First-principles data

1. bare β-Si3N4(0001), reaction ZrCp(NMe2)3 → Zr(C5H5)(NMe2)2* + NMe2* (dissociative adsorption), 1.50 nm² cell: r2SCAN+rVV10 Hirshfeld (stockholder) charge of the reacting Zr atom in the transition structure 0.99 e, Δμz (outward), adsorbed-product state minus pre-step surface 1.60 e Å